- Be on Ti's site in amorphous Ti42C17N41, mean over sites: r²SCAN (remark: a learned potential made the glass) m_Be 0.0 μ_B, first-neighbour distance of the Be atom 1.69 Å
- amorphous WN with one added Be atom, largest interstitial voids as initial sites, relaxed, arithmetic mean over sites: r²SCAN (remark: a learned potential made the glass) magnetic moment of Be at rest 0.0 μ_B, nearest-neighbor distance of Be in the relaxed structure 1.66 Å